First-principles data

Q: What does ωB97X-D3(BJ) give for the activated complex through which NbI5 and TiCl4 exchange ligands in the gas phase to form NbClI4 and TiCl3I (singlet path, step 1 of 2)?
A: The Ti-I internuclear distance for the bond formed in going from reactants to products is 3.73 Å and the Mayer bond order (MBO) of the Ti–I bond created during the reaction is 0.07.

Q: What does PBEsol molecular dynamics give for one impact of a neutral 25 eV C atom on bare monoclinic HfO2(-111) (incident along the normal, aimed at a point 0.1 Å from the highest Hf atom, on a line that passes 1.69 Å from O at the top and 0.10 Å from Hf 0.9 Å below the top, slab at 0 K) (remark: not checked against measurements; one trajectory, not a mean)?
A: The final number of broken substrate bonds is 0.00.

Q: What does optB86b-vdW on r2SCAN geometries give for Si on the Al site (Si_Al) in Rh-Al compound RhAl (No. 221) (rich limits set by the pure elements or spontaneous vacancies, ignoring other compounds) (remark: not checked against measurements)?
A: The Si impurity formation energy in the Rh-rich limit, referenced to bulk Si is -0.98 eV and the Si impurity formation energy in the Al-rich limit, referenced to bulk Si is 0.75 eV.

Task: estimate the r2SCAN-D4/SMD//B3LYP-D4 result for OH⁻-mediated Si–O bond scission in the SiO2 model cluster Si(OH)F2-OSiH3 in water (1 further explicit water, etchant at 1 mol/L, associative path) (remark: this method missed its lab check; with so few waters the separated reactants lie too high, so the etchant seems too reactive).
Answer: ΔG of the reactant complex vs. separated reactants (25 °C) -64.9 kJ/mol, G(TS1) − ΣG(isolated reactants) at 25 °C (Si–O bond formation and 2 H transfers) -14.2 kJ/mol, free energy ΔG of the reaction intermediate referenced to infinitely separated reactants (adduct, 25 °C) -85.0 kJ/mol, Gibbs free energy of TS2 (Si–O bond cleavage with H transfer) relative to the separated reactants at 25 °C -30.8 kJ/mol and relative Gibbs energy of the post-reaction complex (25 °C, separated reactants as zero) -75.9 kJ/mol

Q: What does r2SCAN on HSE06 geometries give for a Sn–Ca defect pair (Sn_Ga–Ca_Ga) in β-Ga2O3 (charge +1, spin 1/2, on the Ga site with 6 O at a mean 2.00 Å and the Ga site with 6 O at a mean 2.00 Å, about C1 symmetry, nucleus: O with 3 Ga at 1.84 to 1.97 Å, 2.78 Å from the atom with the most spin) (remark: in a test radical the isotropic part was over 25% off the all-electron value)?
A: The isotropic hyperfine parameter a for ¹⁷O is -20.8 MHz and the anisotropic part b of the ¹⁷O hyperfine interaction (A∥ = a_iso + 2b) is -18.2 MHz.

Q: What does DFT-r2SCAN give for Ca on Ti's site in TiC (Fm-3m) (rich limits set by the pure elements or spontaneous vacancies, ignoring other compounds) (remark: not checked against measurements)?
A: The Ca impurity formation energy in the Ti-rich limit, referenced to bulk Ca is 4.40 eV and the Ca impurity formation energy in the C-rich limit, referenced to bulk Ca is 3.60 eV.

Q: What does rev-vdW-DF2 give for HCO adsorbed on Ru(0001) precovered with 1.3 dmbd per nm² (1.59 nm² cell, dmbd: 2,3-dimethylbutadiene) (remark: this method missed its lab check on clean surfaces; an adsorbed state may be short-lived)?
A: The E_f [CH4(g)/H2O(g)/H2(g) reference] is 1.16 eV.

Task: estimate the HISS result for a Ga vacancy near the interface of SiO2 on the polar faces of Al0.25Ga0.75N (0.8 Å into the Al0.25Ga0.75N from interface 1, the metal face, (0001), of Al0.25Ga0.75N against SiO2, at a site bonded to 3 N + 1 O) (remark: one site in one model; the defect moves or rebonds away from this site; includes a wider rearrangement of the stack; not converged with the cell's size; the same calculation in HSE06 missed its lab check).
Answer: effective correlation energy U (negative for negative-U behavior), charge state +3 1.83 eV and effective correlation energy U (negative for negative-U behavior), charge state +2 0.30 eV